First-principles data

## the gas-phase dissociative electron attachment e⁻ + Rh(PF3)3 → Rh(PF3)2⁻ + PF3
B2GP-PLYP-D3(BJ)//ωB97X-D3(BJ) results
remark: not checked against measurements
minimum energy thermochemically required for the reaction at 0 K: -1.40 eV

## the gas-phase dissociative ionization e⁻ + HF → F⁺ + H + 2 e⁻
PBE0-D3(BJ)//ωB97X-D3(BJ) results
remark: not checked against measurements
minimum energy thermochemically required for the reaction at 0 K: 23.06 eV

## gas-phase dissociative electron attachment e⁻ + AlH(OEt) → AlH + OEt⁻
r²SCAN-D4//ωB97X-D3(BJ) results
remark: not checked against measurements
minimum energy thermochemically required for the reaction at 0 K: 2.04 eV

## dissociative electron capture by gaseous WCl4Br to give WCl4 + Br⁻
B2GP-PLYP-D3(BJ)//ωB97X-D3(BJ) results
remark: not checked against measurements
minimum energy thermochemically required for the reaction at 0 K: -0.91 eV

## the gas-phase dissociative electron attachment e⁻ + NbF3Cl2 → NbF2Cl2 + F⁻
ωB97M-V//ωB97X-D3(BJ) results
remark: not checked against measurements
minimum energy thermochemically required for the reaction at 0 K: 1.44 eV

## the gas-phase dissociative ionization e⁻ + HfCl2(OH)2 → HfCl2(OH) + OH⁺ + 2 e⁻
B2GP-PLYP-D3(BJ)//ωB97X-D3(BJ) results
remark: not checked against measurements
minimum energy thermochemically required for the reaction at 0 K: 18.69 eV

## the gas-phase dissociative electron attachment e⁻ + SiCl3(dmae) → SiCl3⁻ + dmae, dmae: 2-dimethylaminoethoxo
B2GP-PLYP-D3(BJ)//ωB97X-D3(BJ) results
remark: not checked against measurements
minimum energy thermochemically required for the reaction at 0 K: 2.30 eV

## the gas-phase dissociative ionization e⁻ + C2F3I → C2F3 + I⁺ + 2 e⁻, parent molecule: trifluoroiodoethylene
B2GP-PLYP-D3(BJ)//ωB97X-D3(BJ) results
remark: this method's mean absolute error is over its lab check's limit
minimum energy thermochemically required for the reaction at 0 K: 13.14 eV

## gas-phase dissociative ionization e⁻ + RhCp(CO)(PH3) → RhCp(CO) + PH3⁺ + 2 e⁻
B2GP-PLYP-D3(BJ)//ωB97X-D3(BJ) results
remark: not checked against measurements; a ground state's spin is unsure
minimum energy thermochemically required for the reaction at 0 K: 11.96 eV

## gas-phase dissociative ionization e⁻ + Ir(C4H6) → Ir + 1,3-C4H6⁺ + 2 e⁻, ligand: butadiene
CCSD(T)//ωB97X-D3(BJ) results
remark: not checked against measurements; some of this molecule's thresholds have a large triples correction; includes a large, rough spin-orbit shift
minimum energy thermochemically required for the reaction at 0 K: 11.31 eV

## gas-phase dissociative ionization e⁻ + AlHMeCl → AlHMe + Cl⁺ + 2 e⁻
PBE0-D3(BJ)//ωB97X-D3(BJ) results
remark: not checked against measurements
minimum energy thermochemically required for the reaction at 0 K: 18.06 eV

## the gas-phase dissociative electron attachment e⁻ + nOctSH → CH3CH2CH2CH2CH2CH2CH2CH2S⁻ + H, parent molecule: 1-octanethiol
r²SCAN-D4//ωB97X-D3(BJ) results
remark: not checked against measurements
minimum energy thermochemically required for the reaction at 0 K: 1.66 eV